Simulation summary

Q: What does r²SCAN give for interstitial O in amorphous InGaZnO4 (cooled at 270 K/ps) (charge -2, as an oxide ion, with O bonded to Zn at 1.95 Å, In at 2.05 Å, Ga at 2.08 Å, In at 2.21 Å) (remark: a learned potential made the glass)?
A: The maximum harmonic wavenumber ν̃_max of the defect atoms, host held fixed is 601 cm^-1 and the Bader charge on that O atom is -1.28 e.